Calculated properties

At the HSE06 hybrid DFT level, a Hg atom occupying a Ge lattice site in rutile GeO2 (P4_2/mnm, No. 136) (charge +1, spin 1/2, about D2h symmetry, nucleus: Ge with 6 O at 1.83 to 1.91 Å, 3.5 Å from the atom with the most spin, mean of 4 alike) (remark: the isotropic part lacks core polarization) shows a principal HFCC A(⁷³Ge), smallest in magnitude of 4.06 MHz, a germanium-73 hyperfine tensor eigenvalue with the middle absolute value of 5.05 MHz and a ⁷³Ge principal hyperfine coupling constant (largest in magnitude) of 5.17 MHz.
At the HSE06 hybrid DFT level, Si on Ge's site next to interstitial H in diamond-cubic Ge (Fd-3m) (at the measured lattice, charge 0, spin 1/2, about C3v symmetry, nucleus: Ge with 4 Ge at 2.44 to 2.45 Å, 8.41 Å from the atom with the most spin, mean of 3 alike) (remark: this charge is never the stable one; probably depends on the cell's size; the isotropic part lacks core polarization) shows a principal HFCC A(⁷³Ge), smallest in magnitude of -15.2 MHz, a germanium-73 hyperfine tensor eigenvalue with the middle absolute value of -15.3 MHz and a ⁷³Ge principal hyperfine coupling constant (largest in magnitude) of -16.4 MHz.